DFT results

| compound | space group | system | functional | computed band gap [eV] |
|---|---|---|---|---|
| (010)-oriented Y6BSe3S2 surface | C2/m | 5.9 Å thick film | GGA-PBEsol | 0.00 |
| Ti2MnTe6 | C2/m | sheet, 2L | HISS | 0.00 |